DFT results

CoO2 (I4/m)
functional: r2SCAN meta-GGA
formation energy from the elements: -1.09 eV atom⁻¹

TmScPt6B2 (P4mm)
functional: DFT (PBE)
formation energy from the elements: -0.88 eV atom⁻¹

Ce2ThO5 (R-3m)
functional: r2SCAN meta-GGA
formation energy from the elements: -3.83 eV atom⁻¹

KNbMnH6 (C2/c)
functional: r2SCAN meta-GGA
formation energy from the elements: -0.12 eV atom⁻¹